- interstitial carbon impurity at the asymmetric Σ75 (3 -4 0)/(2 -11 10) grain boundary with 52.2° misorientation in NiAl (CsCl structure), stability rank 56 (of 108 sites, from the most stable down) by ML interatomic potential, 0.81 solute atoms per nm² of area: DFT (r2SCAN) shortest carbon-nickel distance 1.90 Å, carbon solute charge by Bader partitioning -2.17 e, Voronoi volume of the carbon solute atom 7.9 Å³
- Ni3Si (Pm-3m), C migration by the interstitial mechanism, at the highest saddle for diffusion in three dimensions, C next to 4 Ni: DFT (r2SCAN) shortest carbon-nickel distance 1.73 Å, d(C–nearest ideal Ni site) 1.23 Å, jump length λ of the carbon atom 2.45 Å
- C substituting for Si at the (011) twin boundary in MnP-type NiSi, 1.51 solute atoms per nm²: DFT (r2SCAN) shortest carbon-nickel distance 1.94 Å, carbon solute charge by Bader partitioning -0.74 e, solute-induced expansion normal to the boundary (relative to the clean boundary) -0.09 Å